Calculated properties

tetragonal Nb8Ta [#139], (100) slab, 9.8 Å thick layer by HSE06 -> work function 3.51 eV
monoclinic InAg5Au4 [#12], (100) slab, 14.5 Å thick layer by r2SCAN+D3(BJ)-ATM (remark: doubtful: the k-mesh, or the interpolation on it, may be too coarse) -> work function 4.43 eV
tetragonal Ni2PdCo3 [#123], (110) slab, 5.3 Å thick layer by HISS (remark: doubtful: the cells may be in different spin or electronic states, so their differences needn't come from the stated change) -> work function 4.14 eV
MoVPtSe6, neutral antisite Mo on the Se sublattice (next to 2 Mo and 1 Pt) in a sheet, supercell of 27 atoms by PBEsol (remark: doubtful) -> work function 5.22 eV